Computed values

Compound  Symmetry  Method  Remark  Result
PbPdTi2  P4/nmm  r2SCAN meta-GGA  the magnetic order is undecided  magnetic moment 0.00 μB per atom
GaCoO3  C2/m  r2SCAN meta-GGA  -  shear modulus 89 GPa; Young's modulus 232 GPa